Calculated properties

Al_In near the a-HfO2/a-In3GaZn2O8 interface, 0.6 Å into the amorphous In3GaZn2O8 from interface 2, at a site bonded to 6 O, Fermi level at the VBM of amorphous In3GaZn2O8, against fcc Al and tetragonal In | DFT-HSE06 (remark: one site in one model; a hybrid's energy for a metal is a doubtful reference; not checked against measurements) | formation energy (q = 0) -3.25 eV